DFT results

| formula | symmetry | case | method | result |
|---|---|---|---|---|
| Cr-Ru compound Cr2Ru | Fd-3m | - | MN12-SX | density of states within about 0.2 eV of the Fermi level 0.670 states/eV per atom |
| hafnium platinum phosphide (HfPt2P2) | P-3m1 | - | HSE06 | density of states within about 0.2 eV of the Fermi level 0.342 states/eV per atom |
| HfCo2P2 | P-3m1 | - | PBEsol | density of states within about 0.2 eV of the Fermi level 0.790 states/eV per atom |
| V-Pd-Cu compound V2PdCu | P4/mmm | applied [001]–[110] shear of +1.5% | LDA | density of states within about 0.2 eV of the Fermi level 1.009 states/eV per atom; mean Fermi velocity 3.076 10⁵ m/s |
| Fe-Pt-Pd compound FePt2Pd6 | C2/m | - | r2SCAN | density of states within about 0.2 eV of the Fermi level 0.899 states/eV per atom; spin polarisation near the Fermi level -25.09 %; largest spin moment on one atom 3.610 μB |
| V-Mo-Ru compound V4Mo3Ru2 | P-3m1 | - | r2SCAN | density of states within about 0.2 eV of the Fermi level 0.666 states/eV per atom |
| VW2 | I4/mmm | - | LDA | density of states within about 0.2 eV of the Fermi level 0.419 states/eV per atom; mean Fermi velocity 7.515 10⁵ m/s |
| Ti-Ru-Fe-Al compound TiRuFeAl | F-43m | - | r2SCAN | density of states within about 0.2 eV of the Fermi level 0.778 states/eV per atom; mean Fermi velocity 2.332 10⁵ m/s; spin polarisation near the Fermi level -83.24 %; elastic constant C11 204.3 GPa; elastic constant C12 161.6 GPa; elastic constant C44 -11.82 GPa |